First-principles data

compound	space group	case	method	remark	result
Si vacancy with added H near the interface of SiO2 on the polar faces of 4H-SiC	-	3.2 Å deep in 4H-SiC, interface 1, Si-face (0001) 4H-SiC/SiO2	DFT-HSE06	one site in one model; the defect moves or rebonds away from this site; the passivant doesn't stay bonded at the defect; not checked against measurements	binding energy (positive if bound) relative to a free H atom (Fermi level at the VBM of 4H-SiC) 2.73 eV
isolated Zr⁰–I⁰ atom pair	-	lowest state found, positive when the dipole vector (− to +) points toward I	scalar-relativistic r²SCAN	-	dipole moment (1.4 Å apart) 0.71 D; dipole moment (1.5 Å apart) -0.51 D; dipole moment (1.6 Å apart) -1.38 D; dipole moment (1.8 Å apart) -1.62 D; dipole moment (2 Å apart) -1.65 D; dipole moment (2.2 Å apart) -1.80 D
uncovered (110) face of tungsten	-	surface W atom (bonded to 10 W, and to Hf and I of the adsorbate; level with the adsorbate-free surface's top heavy atom; one of 4 alike) beside intact adsorbed HfI4, 0.88 nm⁻² coverage	RPBE ΔSCF on r²SCAN+rVV10 geometries	its lab check passed, but had no case like this; partly dissociated, with a bond stretched by over 18%	core-level W 4f7/2 binding energy (from the Fermi level, calibrated to one measured line) 31.07 eV; core-level W 4f7/2 binding-energy shift (relative to the substrate's own line) -0.32 eV
hydroxylated monoclinic HfO2(001) surface (7.6 bridging OH/nm²)	-	C atom (in C6H18N3Sn; bonded to 3 H and N; C-N 1.48 Å; one of 5 alike) of the adsorbed product of the step O-H* + Sn(NMe2)4 → O-Sn(NMe2)3* + HNMe2, 0.95 nm⁻² coverage	HSE06 ΔSCF on r²SCAN+rVV10 geometries	not checked against measurements; the product may have lower forms	core-level C 1s binding-energy shift (relative to C bonded to 3 H and N in gaseous Sn(NMe2)4) -0.78 eV
AlN, layered hexagonal, buckling suppressed by constraint, cation-site dopants Mg (16.7%) and Ta (8.33%)	-	epitaxially strained to the (0001) plane of the wurtzite phase at -1% biaxial strain, single Al36Mg8Ta4N48 SQS	r²SCAN+rVV10	not checked against measurements	energy relative to the wurtzite film 393.5 meV per formula unit
amorphous phase of InGaZnO4 (3 K/ps quench)	-	Zn atom (bonded to 5 O; 2.39 Å from the defect) at interstitial H (charge +1; as a hydroxyl; nearest metals Zn at 2.4 Å, Zn at 2.5 Å, In at 2.7 Å, Ga at 2.7 Å and Zn at 2.8 Å)	DFT-r2SCAN	such values missed their lab check; a learned potential made the glass; includes a lasting rearrangement of the glass	quadrupole coupling C_Q of ⁶⁷Zn -25.2 MHz; field-gradient asymmetry η 0.28
first transition state in the aqueous cleavage of the Si-O bond of Si(CH3)(OH)2-OSiH3 (a cluster model of a low-k organosilicate) by HF2⁻ with NH4⁺	-	3 further explicit waters, etchant at 1 mol/L, its parts already together, associative path; at this point: Si-F forms	ωB97M-V/SMD//B3LYP-D4	-	Si-O Wiberg bond order (bond to the leaving group) 0.62; intrinsic atomic orbital charge on the central Si 1.80 e; intrinsic atomic orbital charge on the leaving O -1.01 e; Si-F Wiberg bond order (forming bond) 0.21
C at the symmetric [1-100] tilt grain boundary with (11-21) boundary plane in hcp Ru	-	one segregated atom for every 0.84 nm² of boundary	DFT-r2SCAN	only its sign was checked against measurements; the host has moments that may be an artifact	Rice-Wang change in the work of separation per solute atom (negative if embrittling) (solute left where the cleavage finds it) -1.30 eV; change in the work of separation per area (solute left where the cleavage finds it) -0.25 J/m²
isolated Mg⁰–Nb⁰ atom pair	-	energies in the center-of-mass system, classical scattering by the repulsive branch of the lowest state identified	scalar-relativistic r²SCAN	not checked against measurements	momentum-transfer cross section (at 100 eV) 3.71 Å²; momentum-transfer cross section (at 300 eV) 2.06 Å²; momentum-transfer cross section (at 1000 eV) 0.998 Å²; momentum-transfer cross section (at 3000 eV) 0.468 Å²
CuAl	#12	Cu excess of 0.2 at.%, monoclinic cell setting with β = 125°	r²SCAN + dilute-defect thermodynamics	this method missed its lab check on diffusion in compounds; a lower path may exist	effective activation energy at 300 °C of diffusion by the Al antisite-vacancy pair, formation plus migration (along b) 2.96 eV; effective activation energy at 300 °C of diffusion by the Cu antisite-vacancy pair, formation plus migration (along b) 1.94 eV
Ruddlesden–Popper (RP) compound Sr4Ti3O10	-	(001) film at -2% biaxial strain, space group Cmce	DFT-PBEsol	not checked against measurements	lowest zone-center optical phonon (34-atom cell, no LO-TO splitting) 73 cm-1; highest zone-center optical phonon (34-atom cell, no LO-TO splitting) 855 cm-1
β-trisilicon tetranitride	#176	Sb substitutional on Si, q = -1, Sb relaxed off-site to a vacancy–interstitial-like geometry, no electron–phonon scattering, defect density 1e20 cm⁻³	r²SCAN + T-matrix and Boltzmann transport	this method missed its lab check on dopants that give free carriers; the defect's scattering is probably a little low; this method makes the pure crystal's conductivity far too high	lattice thermal conductivity at 300 K (perpendicular to c) 51.3 W/(m K); lattice thermal conductivity at 300 K (along c) 90.0 W/(m K)